Q: What does r²SCAN on HSE06 geometries give for a carbon–vacancy defect pair (C_B–V_B) in BN in F4̄3m, no. 216 (charge +1, spin 3/2, about Cs symmetry, nucleus: B with 4 N at 1.53 to 1.57 Å, 3.08 Å from the atom with the most spin, mean of 2 alike) (remark: in a test radical the isotropic part was over 25% off the all-electron value)?
A: The ¹¹B Fermi contact term A_iso is -7.24 MHz and the dipolar hyperfine coupling T of ¹¹B (A∥ = a_iso + 2T) is 1.00 MHz.

Task: estimate the DD-PBE0 on HSE06 geometries result for B on Si's site next to Mg on Si's site in 4H-SiC in P63mc (4H polytype, charge +1, spin 1, on the quasi-cubic site of Si and the quasi-cubic site of Si, about C1 symmetry, nucleus: B with 4 C at 1.62 to 1.82 Å, part of the defect, 3.62 Å from the atom with the most spin).
Answer: ¹¹B Fermi contact term A_iso -0.58 MHz, dipolar hyperfine coupling T of ¹¹B (A∥ = a_iso + 2T) 0.12 MHz, boron-11 quadrupole coupling constant (QCC) 2.04 MHz and ∫(ρ↑ − ρ↓) dV over the atom's Voronoi cell 0.000 electrons

Q: What does HSE06 give for B on Mg's site next to B on Mg's site in MgO in Fm-3m (charge +1, spin 1/2, about C2 symmetry, nucleus: B with 3 O at 1.43 to 1.49 Å, 1 B at 1.82 Å and 3 Mg at 2.43 to 2.44 Å, part of the defect and with the most spin, mean of 2 alike) (remark: this charge is never the stable one; in a test radical the isotropic part was over 25% off the all-electron value)?
A: The ¹¹B Fermi contact term A_iso is 179 MHz and the dipolar hyperfine coupling T of ¹¹B (A∥ = a_iso + 2T) is 28.4 MHz.

Task: estimate the DD-PBE0 on HSE06 geometries result for a boron–oxygen defect pair (B_Ga–O_As) in AsGa (charge 0, spin 1/2, about C3v symmetry, nucleus: B with 3 As at 2.06 Å, part of the defect and with the most spin) (remark: this charge is never the stable one).
Answer: ¹¹B Fermi contact term A_iso 96.9 MHz, dipolar hyperfine coupling T of ¹¹B (A∥ = a_iso + 2T) 28.7 MHz, boron-11 quadrupole coupling constant (QCC) 0.39 MHz and ∫(ρ↑ − ρ↓) dV over the atom's Voronoi cell 0.536 electrons

Task: estimate the r²SCAN on HSE06 geometries result for a boron–nitrogen defect pair (B_Si–N_O) in zircon-type HfO₄Si (charge -1, spin 1/2, about Cs symmetry, nucleus: B with 3 O at 1.50 to 1.51 Å and 1 N at 1.55 Å, part of the defect, 1.55 Å from the atom with the most spin) (remark: in a test radical the isotropic part was over 25% off the all-electron value).
Answer: ¹¹B Fermi contact term A_iso -25.7 MHz and dipolar hyperfine coupling T of ¹¹B (A∥ = a_iso + 2T) 2.80 MHz

Q: What does HSE06 give for a boron–fluorine defect pair (B_Ga–F_N) in GaN (charge +1, spin 1/2, about C1 symmetry, nucleus: B with 3 N at 1.53 Å, part of the defect, 3.71 Å from the atom with the most spin) (remark: this charge is never the stable one; in a test radical the isotropic part was over 25% off the all-electron value)?
A: The ¹¹B Fermi contact term A_iso is -0.47 MHz and the dipolar hyperfine coupling T of ¹¹B (A∥ = a_iso + 2T) is 0.54 MHz.

Q: What does DD-PBE0 on HSE06 geometries give for a boron–sulfur defect pair (B_Ge–S_Ge) in Ge (at the measured lattice, charge 0, spin 1/2, about Cs symmetry, nucleus: B with 1 S at 2.01 Å and 3 Ge at 2.13 to 2.18 Å, part of the defect, 4.16 Å from the atom with the most spin)?
A: The ¹¹B Fermi contact term A_iso is -0.19 MHz, the dipolar hyperfine coupling T of ¹¹B (A∥ = a_iso + 2T) is 1.28 MHz, the boron-11 quadrupole coupling constant (QCC) is 1.06 MHz and the ∫(ρ↑ − ρ↓) dV over the atom's Voronoi cell is 0.018 electrons.